First-principles data

We ran r2SCAN on HSE06 geometries on the (Sc$_{\mathrm{Hf}}$ + Sc$_{\mathrm{Hf}}$) complex in monoclinic HfO$_{2}$ [P2$_{1}$/c] (charge -1, spin 1/2, about C1 symmetry, nucleus: Sc with 7 O at 2.06 to 2.33 Å, part of the defect, 2.17 Å from the atom with the most spin) (remark: transition-metal guests' couplings missed their lab check; this charge is never the stable one) and found that its isotropic ⁴⁵Sc hyperfine coupling a is -15.2 MHz and its axial ⁴⁵Sc hyperfine coupling b (A∥ = a + 2b) is -0.26 MHz.